Simulation summary

Within DFT-r2SCAN, hexagonal Y3PdSn3Ge2 (space group P-62m, No. 189) is found to have a field gradient Vzz (Sn) of -12.7 ×10²¹ V/m², a field gradient's asymmetry (Sn) of 0.36, a field gradient Vzz (Ge) of -12.1 ×10²¹ V/m², a field gradient's asymmetry (Ge) of 0.00, a quadrupole coupling size (Ge) of 57.2 MHz and a highest NQR line (Ge) of 9.54 MHz.